We ran r²SCAN+rVV10 on ZnEt2 adsorbed on a free monolayer of WSe2 (intact molecule, surface coverage 0.66 nm^-2) and found that its shortest nonbonded distance from adsorbate Zn to surface Se is 3.65 Å.